{"compound": "Ba2Sr2HfZr3O12", "space_group": "P4mm", "method": "MACE-MPA-0+D3(BJ) (machine-learned potential)", "highest zone-center phonon frequency of the computed cell [cm-1]": 810.0}
{"compound": "WHfO4", "space_group": "P-421m", "method": "PET-OMat-S (machine-learned potential)", "remark": "doubtful: it relaxed to a cell whose proportions differ from the given one's by over 8%", "highest zone-center phonon frequency of the computed cell [cm-1]": 746.2}